With PET-OMAD-S (machine-learned potential), we obtain for Sc₂S₂Te (Immm, orthorhombic) a volume of 24.1 Å³ per atom.
Calculations on Y₂SSe₂ (Immm, orthorhombic) (biaxial ε_∥ = -3%, (100) plane) with DFT (PBEsol) yield a volume of 25.5 Å³ per atom.
Calculations on Y₂Ge (R3̄m, rhombohedral) with DFT (PBEsol) yield a volume of 29.1 Å³ per atom.
Calculations on K2CdSiS3Te (Cm) with DFT (PBEsol) yield a volume of 27.9 Å³ per atom.
With DFT (PBEsol), we obtain for Ni₃SnN (Pm3̄m, cubic) (biaxial ε_∥ = +3%, (111) plane) a volume of 11.6 Å³ per atom.
With PET-OMAD-S (machine-learned potential), we obtain for SrCaNH (R3m) a volume of 17.3 Å³ per atom.
Calculations on Ag₃Cu (Pmm2, orthorhombic) with DFT (LDA) yield a volume of 14.9 Å³ per atom.
With MACE-MPA-0 (machine-learned potential), we obtain for Nb₂Zn (P4/nmm, tetragonal) a volume of 17.3 Å³ per atom.
Calculations on YCu2GeP (I4mm) with PET-OMat-S (machine-learned potential) yield a volume of 16.1 Å³ per atom.
With HSEsol, we obtain for Ag₅Pd (P6̄2m, hexagonal) a volume of 16.4 Å³ per atom.
With mBEEF, we obtain for Ag2Sb2SeS5 (Cm) a volume of 23.2 Å³ per atom.
Calculations on Na2Au2Se3S (Amm2) with hybrid DFT (HSE06) yield a volume of 24.3 Å³ per atom.
With hybrid DFT (HSE06), we obtain for CdB₂SiO₆ (R3̄, rhombohedral) a volume of 9.1 Å³ per atom.
With DFT (PBEsol), we obtain for KInSiGeO₆ (C2, monoclinic) a volume of 12.9 Å³ per atom.
Calculations on LaSc₂Zn (P4mm, tetragonal) with N12 yield a volume of 24.6 Å³ per atom.
With CHGNet 0.3.0 (machine-learned potential), we obtain for ordered Cd₀.₂₅Zn₀.₇₅Se (P4̄m2, tetragonal) (biaxial ε_∥ = -1.5%, (110) plane) a volume of 24.9 Å³ per atom.